Calculated properties

[HSE06+D3] YBiTe3 [No. 160]: computed band gap = 1.13 eV
[DFT-r2SCAN] ordered In0.5Ga0.5O [No. 166]: density = 7.10 g/cm³, energy above competing phases = 46 meV/atom, cohesive energy = 4.34 eV/atom, states at Fermi level = 0.02 per eV per atom